Calculated properties

Task: estimate the PBEsol on HSE06 geometries result for a defect pair of Sn at the Hf position and In at the Hf position in monoclinic HfO₂ (charge 0, spin 1/2, about C1 symmetry, nucleus: Hf with 7 O at 2.04 to 2.22 Å, 2.22 Å from the atom with the most spin) (remark: a lower, rearranged state exists).
Answer: atomic spin population (Voronoi partitioning) -0.009 electrons